CH₃C(N)(O)N(a) → CH₃C(N)N(a) + O(a) on the Cu(111) facet
functional: r2SCAN+rVV10//rev-vdW-DF2
remark: the same calculation in rev-vdW-DF2 missed its lab check
activation energy from the adsorbed reactant: 0.12 eV

reaction Al(dmap)Cl2* → AlCl2* + dmap* on Al-terminated θ-CuAl2(001), dmap: 1-dimethylamino-2-propoxide
functional: harmonic transition-state theory on r2SCAN+rVV10//rev-vdW-DF2
remark: the same calculation in rev-vdW-DF2 missed its lab check on barriers
200 °C forward rate constant, log10(k/s⁻¹): -5.5
300 °C forward rate constant, log10(k/s⁻¹): -2.1
400 °C forward rate constant, log10(k/s⁻¹): 0.3
log10 of the site-normalized backward rate constant in s⁻¹ at unit coverages, 300 °C: -1.1
log10 of the probability of reaction per surface impingement from the gas at 300 °C: -4.1

the gas-phase dissociative electron attachment e⁻ + SiMe3(NHSiMe3) → SiMe3 + NHSiMe3⁻
functional: B2GP-PLYP-D3(BJ)//ωB97X-D3(BJ)
remark: not checked against measurements
thermochemical onset at 0 K: 3.18 eV

SiO<sub>2</sub>(101) (α-cristobalite, 4.9 NH<sub>2</sub>/nm²), band of the antisymmetric N-H stretch of weakly hydrogen-bonded NH2 bonded to Si (8 modes per cell), in-plane cell area of 1.6 nm²
functional: rev-vdW-DF2
remark: such values missed their lab check in r2SCAN+rVV10; one of several forms of this termination
intensity-weighted average harmonic wavenumber: 3486 cm⁻¹

pristine α-Al<sub>2</sub>O<sub>3</sub>(0001), P atom (bonded to 3 H, and to Al of the surface) of intact adsorbed PH3, adsorbed at an areal density of 0.73/nm²
functional: r2SCAN ΔSCF on r2SCAN+rVV10 geometries
remark: not checked against measurements
P 2p3/2 chemical shift referenced to the phosphorus atom bonded to 3 H in the free PH<sub>3</sub> molecule: 0.72 eV
initial-state contribution to the P 2p3/2 core-level shift relative to P bonded to 3 H in gas-phase PH<sub>3</sub>: 1.91 eV
core-hole screening part of the P 2p3/2 CLS relative to P coordinated to 3 H in an isolated PH<sub>3</sub> molecule: -1.19 eV

surface reaction H<sub>2</sub>O(ads) + Cl(ads) → HCl(ads) + OH(ads) on Ru(0001)
functional: r2SCAN+rVV10//rev-vdW-DF2
remark: not checked against measurements
reaction energy at infinite separation of the adsorbed species: 1.56 eV

indium gallium oxide (amorphous, 1 In per 5 Ga), Ga atom (bonded to 6 O at 1.91 to 2.20 Å), defect-free, melt-quenched sample 2
functional: r2SCAN with semicore states
remark: such values missed their lab check; a learned potential made the glass
⁷¹Ga quadrupole coupling constant (C_Q): 8.9 MHz

low-density a-InGaZnO<sub>4</sub> (ρ = 5.24 g/cm³), In atom (bonded to 4 O; to 5 O without the defect; 2.50 Å from the defect) at an O vacancy (charge 0; the missing O was bonded to 2 In and 1 Zn; nearest metals In at 1.8 Å, Zn at 2.1 Å, In at 2.5 Å, Ga at 3.1 Å and Ga at 3.6 Å)
functional: LAK on r2SCAN geometries
remark: such values missed their lab check, which had only other elements; a learned potential made the glass
¹¹⁵In NQCC (C_Q): -266 MHz

Al vacancy at the C15-Al<sub>2</sub>Sc(100) surface with Sc termination, unreconstructed surface, lowest-energy termination
functional: RPBE
remark: the same calculation in r2SCAN missed its lab check on pure metals' adatoms; its lowest form is Sc vacancy plus Sc on Al's site; may include the magnetism of the slab's underside; uses lower magnetic states in which it wasn't relaxed; this ideal face wouldn't be stable in equilibrium
E<sub>mig</sub> along the faster of two orthogonal surface directions: 1.12 eV
activation energy of diffusion, formation plus migration (along the faster of two perpendicular surface axes, stoichiometric crystal at 300 °C): 1.52 eV
migration barrier counted from the lowest metastable state on its path (along the faster of two perpendicular surface axes): 0.70 eV
migration energy along the slower of two perpendicular surface directions: 1.74 eV
activation energy of diffusion, formation plus migration (along the slower of two perpendicular surface axes, stoichiometric crystal at 300 °C): 2.14 eV
migration barrier counted from the lowest metastable state on its path (along the slower of two perpendicular surface axes): 1.32 eV

titanium carbosilicide (Ti<sub>3</sub>SiC<sub>2</sub>) (space group P6<sub>3</sub>/mmc, #194), vacancy-assisted ruthenium migration, substituting for Si, as a complex with a vacant Si site
functional: RPBE on r2SCAN geometries
remark: the same calculation in r2SCAN missed its lab check; a lower path may be missing; diffusion in real samples may be far faster
E<sub>a</sub> for diffusion, equilibrium c<sub>v</sub>, vs. bulk Si: 2.68 eV

sinoite (disilicon dinitride oxide), nitrogen vacancy (V<sub>N</sub>), total magnetic moment 0 μB for q = -1 and 1 μB for q = -2
functional: DFT (r2SCAN)
remark: such values missed their lab check
0 K emission peak width (FWHM) for capture of a VBM hole by the -2 charge state: 0.61 eV

atomic Br adsorbed on fluorinated monoclinic HfO2(-111), with 18.3 F per nm², areal density of adsorbates: 0.76 nm⁻²
functional: HSE06-D3//r2SCAN+rVV10
remark: not checked against measurements; the surface is metastable, as it has a lower form; a bond of the surface opens
adsorption energy, negative when adsorption is favourable: -0.42 eV
adsorption energy per half Br<sub>2</sub> molecule consumed, free Br<sub>2</sub> as reference: 0.73 eV

In(acac)3 adsorbed on hydroxylated β-Ga2O3(010), with 5.8 terminal OH and 5.8 bridging OH per nm², non-dissociative adsorption, θ = 0.49 nm⁻²
functional: r2SCAN+rVV10
remark: partly dissociated, with a bond stretched by over 18%
E<sub>def</sub>(surface): 1.52 eV
distortion energy of the adsorbate, E<sub>dist</sub>,ads: 1.89 eV
E<sub>int</sub> between the deformed adsorbate and surface: -5.22 eV
non-local van der Waals contribution to the adsorption energy: -1.19 eV

appearance of Cl⁺ from gaseous AlCl(OSiH₃) under electron impact (co-products: Al(OSiH₃) + 2 e⁻)
functional: CCSD(T)//ωB97X-D3(BJ)
remark: not checked against measurements
thermochemical onset at 0 K: 15.82 eV

second transition state in the aqueous cleavage of the Ti-N bond of Ti(OOH)(OH)2-NHTi(OH)3 (a cluster model of titanium nitride in peroxide) by HF2⁻, 3 further explicit waters, etchant at 1 mol/L, a path on which the metal first binds the new group; at this point: Ti-F forms
functional: B3LYP-D4/C-PCM
Ti(central)–N(leaving) bond length: 2.213 Å
imag. freq. (abs. value): 61 cm⁻¹
forming Ti–F bond distance: 2.990 Å
bond angle between the attacking and departing groups: 90 deg

the gas-phase reaction AgCl(OH2) → AgCl + H2O
functional: ωB97M-V//PBE0-D3(BJ)
remark: not checked against measurements
bond dissociation energy at 298 K (as an enthalpy): 69.8 kJ/mol
Δ<sub>r</sub>G (298 K, 1 bar): 34 kJ/mol
Δ<sub>r</sub>G (500 K, 1 bar): 9 kJ/mol
Δ<sub>r</sub>G (700 K, 1 bar): -16 kJ/mol

3C-SiC (space group F-43m), P on Si's site, charge +1
functional: hybrid DFT (HSE06)
phosphorus–carbon distance for the 4 closest carbon neighbors: 1.81 Å
radial force constant k<sub>r</sub> between P and each of its 4 nearest C neighbours: 10.8 eV/Å²

the aqueous conversion of [Pb(OH)2(H2O)2] (distorted seesaw, singlet) to [Pb(OH)2(H2O)] (trigonal pyramidal, singlet), balanced by liquid water
functional: LC-ωPBE-D3(BJ)/SMD//B3LYP-D4 with no outer waters
remark: not checked against measurements
change in standard Gibbs free energy at 25 °C: -8.5 kJ/mol

RuCp2 adsorbed on GaN(0001), with OH on three in four of the top Ga atoms and H2O on the rest, non-dissociative adsorption, θ = 0.95 nm⁻²
functional: r2SCAN+rVV10
remark: the slab has an unscreened polarization field; the surface is metastable, as it has a lower form
q<sub>ads</sub> (Bader, net): 0.01 e
adsorbate-induced shift of the vacuum level: -0.13 eV

osmium (Os) (space group P6<sub>3</sub>/mmc, #194), unsupported (10-10) film with a thickness of 1.19 nm, made, 10 atomic layers thick, both Os surface layers 0.79 Å above the subsurface layer as cut, current in the [1-210] direction at 300 K
functional: DFT (r2SCAN)
remark: not checked against measurements; magnetic here, unlike the bulk, perhaps spuriously; functionals differ widely on its moments
conductance per unit width in the ballistic limit (Fermi energy shifted by -0.2 eV): 18.4 G₀/nm
conductance per unit width in the ballistic limit (Fermi energy shifted by -0.1 eV): 19.2 G₀/nm
conductance per unit width in the ballistic limit (Fermi energy shifted by +0.1 eV): 20.0 G₀/nm
conductance per unit width in the ballistic limit (Fermi energy shifted by +0.2 eV): 19.5 G₀/nm

cobalt disilicide (CoSi<sub>2</sub>) (space group Fm-3m, #225), CaF2 prototype, tensile axis ∥ [210], all other σ<sub>ij</sub> = 0
functional: DFT (r2SCAN)
effective elastic modulus of the slowest sound wave at tensile strain ε = 7.5%: 37.9 GPa
effective elastic modulus of the slowest sound wave at tensile strain ε = 10%: 28.2 GPa

Br/t-MoSi<sub>2</sub>(112) adlayer system with atomic Br on the Si termination, in-plane cell area 1.24 nm²
functional: rev-vdW-DF2
remark: not checked against measurements; the surface itself rearranges; may be far too high, as forms that rebuild the surface were set aside
average formation energy per adsorbed species at 10.5 per square nanometre, relative to Br<sub>2</sub> in the gas phase: -1.17 eV

gaseous ZnH(NHtBu), name: (tert-butylamido)hydridozinc
functional: ωB97X-D3(BJ)
zero point energy (ZPE): 3.933 eV

otherwise clean Si(001) surface in its 2×1 reconstruction under +3.0% in-plane strain, reaction PH2* → PH* + H* (decomposition of an adsorbed fragment; the group's H moves to a surface Si atom that is two bonds from its site, and its P atom bonds to a surface Si atom that is two bonds from its site) at the two atoms of one dimer (Si-PH2 and Si-H), A = 2.51 nm² per surface cell
functional: r2SCAN+rVV10
remark: a bare dimer is flat rather than buckled in some state; on this stretched face a flat dimer may be lower
ZPE correction to the activation barrier, measured from the start of the path: -0.11 eV

gas-phase CH<sub>2</sub>⁺ production via e⁻ + CH<sub>2</sub>OH → CH<sub>2</sub>⁺ + OH + 2e⁻, parent molecule: hydroxymethyl radical
functional: B2GP-PLYP-D3(BJ)//ωB97X-D3(BJ)
remark: not checked against measurements
thermochemical onset at 0 K: 14.73 eV

SiO<sub>2</sub> on strained Si<sub>0.5</sub>Ge<sub>0.5</sub>(001) lattice-matched in plane to Si, Ge atom (bonded to 3 Si at 2.39 to 2.46 Å and 1 Ge at 2.49 Å; 0.5 Å into the Si0.5Ge0.5 from the interface) in a stack
functional: PBEsol ΔSCF on HSE06 geometries
remark: atoms' shifts narrowly missed their lab check; one small model of the interface; the alloy is an ordered stand-in
ΔE<sub>B</sub>(Ge 2p) referenced to the average line position inside the Si<sub>0.5</sub>Ge<sub>0.5</sub>: 0.08 eV
initial-state contribution to the Ge 2p core-level shift relative to the mean line inside the Si<sub>0.5</sub>Ge<sub>0.5</sub>: -0.02 eV
core-hole screening contribution to the Ge 2p shift with respect to the average line in the interior of the Si<sub>0.5</sub>Ge<sub>0.5</sub>: 0.10 eV

Mo_i in amorphous Si<sub>4</sub>O<sub>5</sub>N<sub>2</sub>, ground-state site in each structural model, averaged over models
functional: r2SCAN+rVV10 on r2SCAN geometries
remark: not checked against measurements; a learned potential made the glass; inside a band
(3+/2+) charge transition level above the VBM: -0.10 eV

the gas-phase dissociation BO(OH) → B(OH) + O
functional: PBE0-D3(BJ)//ωB97X-D3(BJ)
remark: not checked against measurements
D_0: 7.71 eV

β-Si<sub>3</sub>N<sub>4</sub>(0001) surface with OH and NH densities of 6.0 and 6.0 nm⁻², respectively, reaction O-H* + HfCp(OMe)3 → O-Hf(C5H5)(OMe)2* + MeOH (HfCp(OMe)3 = (cyclopentadienyl)trimethoxohafnium), A = 1.50 nm² per cell
functional: r2SCAN+rVV10
remark: the slab has a lower form
atoms-in-molecules (AIM) charge of the reacting H atom at the transition state: 0.63 e
atoms-in-molecules (AIM) charge of the reacting Hf atom at the transition state: 2.55 e

gallium zinc oxide (amorphous, 1 Ga per 5 Zn), interstitial H (charge 0; as H on metal; nearest metals Zn at 1.7 Å, Zn at 1.8 Å, Zn at 3.0 Å, Zn at 3.2 Å and Zn at 3.3 Å)
functional: LAK on r2SCAN geometries
remark: not checked against measurements; a learned potential made the glass; this form is never the stable one in HSE06
root-mean-square width of the entire electron spin resonance spectrum arising from indium, gallium and hydrogen hyperfine interactions: 10.1 mT
standard deviation σ of the entire In, Ga and H hyperfine pattern in ESR after removing the nucleus with the largest contribution: 0.4 mT
spin-density participation ratio normalised to a cell of about 150 atoms: 0.064

bond scission of adsorbed SiCl(CH<sub>3</sub>)<sub>2</sub> that gives Si(CH<sub>3</sub>)<sub>2</sub>* and Cl* on tungsten (110)
functional: RPBE//rev-vdW-DF2
activation energy from the adsorbed reactant: 0.07 eV

stack of SiO2 on relaxed Si0.25Ge0.75(001), interface-1
functional: HISS
remark: one small model of the interface; the alloy is an ordered stand-in; the same calculation in HSE06 missed its lab check
valence band offset, E<sub>VBM</sub>(Si<sub>0.25</sub>Ge<sub>0.75</sub>) − E<sub>VBM</sub>(a-SiO<sub>2</sub>): 4.92 eV
conduction band offset (CBO) of amorphous SiO<sub>2</sub> relative to Si<sub>0.25</sub>Ge<sub>0.75</sub>, positive if the amorphous SiO<sub>2</sub> CBM is higher: 2.51 eV